Task: estimate the r2SCAN+rVV10 result for the half-OH, half-H terminated Si(100)-(2×1) surface (one of each per dimer, every OH on the same side of the row) with Cl in place of 3.4 OH per nm² (surface area of 1.18 nm² per cell).
Answer: number of broken back bonds in the cell 0.0

Task: estimate the r2SCAN meta-GGA result for an O atom (bonded to 3 Zn; 3.01 Å from the defect) at an O vacancy holding two H (charge 0; as two H on metals; the missing O was bonded to 4 Zn; nearest metals Zn at 1.9 Å, Zn at 2.0 Å, Zn at 2.1 Å, Zn at 2.1 Å and Zn at 3.7 Å) in amorphous In-Ga-Zn-O (In:Ga:Zn = 1:1:4) (remark: such values missed their lab check; a learned potential made the glass; includes a lasting rearrangement of the glass).
Answer: quadrupole coupling C_Q of ¹⁷O -3.44 MHz and field-gradient asymmetry η 0.68

Task: estimate the r2SCAN meta-GGA result for an In atom (neighbours O at 2.11, 2.15, 2.25 and 2.31 Å; H at 1.80 Å; nearest metal Zn at 3.06 Å; 1.8 Å from the defect) at an O vacancy holding one H (charge -1; as H on metal; the missing O was bonded to 2 In and 1 Zn; nearest metals In at 1.9 Å, Zn at 2.1 Å, In at 2.2 Å, In at 3.2 Å and Zn at 3.6 Å) in amorphous In-Zn-O with In:Zn = 1:1 (remark: such values missed their lab check, which had only other elements; a learned potential made the glass; the structure isn't a minimum in HSE06; it may ionize in a larger cell; metals trap two of the electrons, and in HSE06 such forms are almost never as stable as charge +1).
Answer: quadrupole coupling C_Q of ¹¹⁵In 247 MHz and field-gradient asymmetry η 0.86

Q: What does RPBE give for Cu at the symmetric [1-210] tilt grain boundary with (10-13) boundary plane in hcp Ru (areal solute density 1/0.67 nm⁻²) (remark: only its sign in r2SCAN was checked against measurements)?
A: The Rice-Wang change in the work of separation per solute atom (negative if embrittling) (solute at its most stable site on either fracture surface) is -0.76 eV.

Task: estimate the r2SCAN + defect scattering theory result for Si on Ni's site in Ni2Si (space group Pnma) (the 4c Ni site whose nearest neighbor is Si at 2.29 Å) (remark: not checked against measurements).
Answer: residual resistivity in the dilute limit (averaged over directions) 20.5 μΩ cm per at.%, residual resistivity in the dilute limit (along a) 16.8 μΩ cm per at.%, residual resistivity in the dilute limit (along b) 21.7 μΩ cm per at.% and residual resistivity in the dilute limit (along c) 23.1 μΩ cm per at.%

Q: What does HSE06 ΔSCF on r2SCAN+rVV10 geometries give for a C atom (in C6H14NSi; bonded to 3 H and Si; one of 2 alike) of the adsorbed product of the step O-H* + SiMe3(NC4H8) → O-SiMe2(NC4H8)* + CH4 on am-SiO2 with a surface OH concentration of 4.1 per nm² (coverage = 0.69/nm2) (remark: its lab check passed, but had no case like this; one small patch, and a learned potential made the glass; the surface is metastable, as it has a lower form; the product may have lower forms)?
A: The core-level C 1s binding energy (from the vacuum level of the adsorbate-free surface, calibrated to one measured line) is 289.94 eV.

Task: estimate the B3LYP-D4/C-PCM result for the aqueous cleavage of the Si-C bond of Si(OH)2F-CH2SiH3 (a cluster model of SiC or SiCO) by water (3 further explicit waters, in pure water, associative path) (remark: this method missed its lab check).
Answer: Gibbs energy rise at 25 °C (between the two points that set ωB97M-V's barrier) 186.7 kJ/mol

Q: What does r2SCAN meta-GGA give for an O atom (bonded to 3 In and 1 Ga; 2.92 Å from the defect) at interstitial H (charge -1; as a hydroxyl; nearest metals Zn at 2.4 Å, Zn at 2.5 Å, Zn at 2.6 Å, In at 2.6 Å and Ga at 2.8 Å) in InGaZnO4 in the amorphous phase (remark: not checked against measurements; a learned potential made the glass; it may ionize in a larger cell; metals trap two of the electrons, and in HSE06 such forms are almost never as stable as charge +1; without the cell's charged background, about 0.2 eV higher per unit of positive charge; with the core hole its sign may differ)?
A: The initial-state O 1s binding-energy shift (relative to its element's mean in the defect-free film) is 0.02 eV and the initial-state O 1s binding-energy shift (relative to the same atom without the defect) is -0.05 eV.

Q: What does harmonic transition-state theory on rev-vdW-DF2 give for dissociation of adsorbed C2H5 into adsorbed C2H4 and an adsorbed H atom on Al-terminated γ-TiAl(110) (remark: this method missed its lab check on barriers)?
A: The log10 of the forward rate constant in s⁻¹ (200 °C) is 3.5, the log10 of the forward rate constant in s⁻¹ (300 °C) is 5.0, the log10 of the forward rate constant in s⁻¹ (400 °C) is 6.1 and the log10 of the backward rate constant in s⁻¹ (300 °C, per site at unit coverages) is 7.3.

Task: estimate the optB88-vdW//r2SCAN+rVV10 result for the reaction O-[C6H11]* + HfCl4 → O-HfCl3* + [C6H11]Cl at a full inhibitor layer of 3-hexyne (bound by hexyne + H* → C6H11*; 2.7 per nm²), less one molecule per cell, on Mo native oxide, modeled as a-MoO3 with 4.1 OH/nm² (A = 1.46 nm² per cell) (remark: not checked against measurements; one patch of a glass that a learned potential made).
Answer: reaction energy (from the separated reactants to the adsorbed products) 0.12 eV and reaction energy (from the separated reactants to the separated products) 0.94 eV

Q: What does ωB97M-V//ωB97X-D3(BJ) give for the gas-phase ion-pair formation e⁻ + RuMeCl → RuMe⁺ + Cl⁻ + e⁻ (remark: not checked against measurements; a ground state's spin is unsure)?
A: The thermochemical threshold energy at 0 K is 7.57 eV.

Task: estimate the r2SCAN on PBEsol geometries result for randomly distributed Sc vacancies in cubic Al3Sc (space group Pm-3m) (Sc-site fraction 12%, overall site fraction 2.9/100).
Answer: density of states at the Fermi level 0.31 states/(eV atom)

Task: estimate the r2SCAN+rVV10 result for Mg-Zr co-doped h-BN-like AlN (8.33% Mg, 8.33% Zr of cation sites), constrained to be planar (unstressed, disorder represented by a single Al40Mg4Zr4N48 quasirandom cell).
Answer: volume per cation site 20.57 Å³ and c/a ratio 1.265

Task: estimate the PBEsol on r2SCAN+rVV10 geometries result for Zn_Al substitutional defect at the 180° DW on (10-10) in wz-AlN (IDB* (zigzag) domain wall, total defect charge q = -1, one per 93 Å² of wall area, no bowing or kinks during wall motion) (remark: not checked against measurements; uncorrected for its images' field, which can attract the wall).
Answer: barrier for the wall to step through the defect (easier direction) 2.783 eV, barrier for the wall to step through the defect (harder direction) 3.001 eV, highest overall climb for the wall to pass the defect (easier direction) 3.001 eV and highest overall climb for the wall to pass the defect (harder direction) 3.014 eV

Task: estimate the r2SCAN ΔSCF on r2SCAN+rVV10 geometries result for a surface Hf atom (bonded to 6 O, and to P of the adsorbate; 3.3 Å below the adsorbate-free surface's top heavy atom) beside intact adsorbed PH3 on am-HfO2 with a surface OH concentration of 6.7 per nm² (coverage = 0.84/nm2) (remark: its lab check passed, but had no case like this; one small patch, and a learned potential made the glass; less sure for a transition metal in a compound).
Answer: core-level Hf 4f7/2 binding-energy shift (relative to the substrate's own line) 0.23 eV, initial-state part of the Hf 4f7/2 shift (relative to the substrate's own line) 0.18 eV and final-state (screening) part of the Hf 4f7/2 shift (relative to the substrate's own line) 0.05 eV

Task: estimate the optB88-vdW//rev-vdW-DF2 result for CoH(PF3)2* on Si-terminated CoSi2(111) (remark: the same calculation in rev-vdW-DF2 missed its lab check).
Answer: formation energy (against Co(s), HF(g), PH3(g) and H2(g)) -5.48 eV

Q: What does DLPNO-CCSD(T)/CBS//B3LYP-D4 plus ωB97M-V/SMD solvation give for the aqueous cleavage of the Si-H bond of Si(BH3⁻)(SiH3)(OH)-H (a cluster model of silicon with boron) by HF (3 further explicit waters, etchant at 1 mol/L, associative path) (remark: this method missed its lab check)?
A: The Gibbs energy barrier at 25 °C (largest rise from the reactants or any minimum reached first) is 123.3 kJ/mol and the log10 of the Eyring rate per bond in s⁻¹ (25 °C, 1 mol/L of etchant) is -8.8.

Task: estimate the HSE06 on r2SCAN geometries result for an extra Al atom in amorphous Y2Si2O7 (charge +1, Fermi level at mid-gap, mean over cells' lowest sites) (remark: not checked against measurements; a learned potential made the glass).
Answer: solution energy (against a free Al atom) -4.71 eV

Task: estimate the ωB97M-V/SMD//B3LYP-D4 result for the aqueous cleavage of the Si-N bond of Si(NH2)3-N(SiH3)2 (a cluster model of silicon nitride) by two HF (3 further explicit waters, etchant at 1 mol/L, its parts already together, associative path) (remark: this method missed its lab check).
Answer: electronic energy of the third intermediate relative to the separated reactants (adduct) -187.2 kJ/mol, electronic energy of the fourth transition state relative to the separated reactants (2 H transfers) -96.2 kJ/mol, electronic energy of the fourth intermediate relative to the separated reactants (adduct) -122.2 kJ/mol, electronic energy of the fifth transition state relative to the separated reactants (Si-N breaks) -112.3 kJ/mol and electronic energy of the product complex relative to the separated reactants -188.0 kJ/mol

Task: estimate the LAK on r2SCAN geometries result for an O atom (bonded to 2 In and 1 Ga at 1.90 to 2.18 Å) in amorphous In-Ga-O with In:Ga = 3:1 (defect-free quenched configuration #2) (remark: such values missed their lab check; a learned potential made the glass).
Answer: quadrupole coupling C_Q of ¹⁷O 4.27 MHz

Q: What does HSE06 hybrid DFT give for La on the W site in 2H-WS2 (space group P63/mmc) (atoms exchanged with reservoirs of the pure elements) (remark: not converged with the cell's size; a hybrid suits this metal reservoir poorly; not checked against measurements)?
A: The formation energy with Fermi level in mid gap is 2.04 eV, the most stable charge with Fermi level in mid gap is -2 e, the formation energy with Fermi level at valence band top (charge 0) is 2.57 eV, the formation energy with Fermi level at valence band top (charge -1) is 2.90 eV and the formation energy with Fermi level at valence band top (charge -2) is 3.63 eV.

Q: What does transition-state theory on RPBE give for a single Ni adatom on Ni(111) under 1.5% of biaxial tension (remark: not checked against measurements)?
A: The rate per path of hopping in the easiest direction (25 °C) is 5.9e+10 s⁻¹.

Q: What does r2SCAN meta-GGA give for S substituting for Co at the coincidence interface of B20 CoSi(001) with Ta-terminated WC-type TaN(0001) (1.54 nm² of interface per solute atom, surface cell ratio 8:21, relative rotation 0°, residual TaN strain -0.5% / -1.5%) (remark: not checked against measurements; an idealized interface, with no sites tried inside the TaN; the host has moments that may be an artifact; the interface was relaxed in a higher electronic state; a lower, rearranged form on a fracture surface isn't counted; the conductor would break within itself first)?
A: The free-surface segregation energy from a substitutional site in bulk CoSi (negative if bound) (solute on the TaN fracture surface) is -8.10 eV.

Q: What does GGA-PBEsol give for Zn-Hf co-doped wurtzite GaN with 4.17% Zn and 4.17% Hf on the cation sites (unstressed, disorder represented by a single Ga44Zn2Hf2N48 quasirandom cell) (remark: not checked against measurements)?
A: The lattice constant a is 3.201 Å and the lattice constant c is 5.198 Å.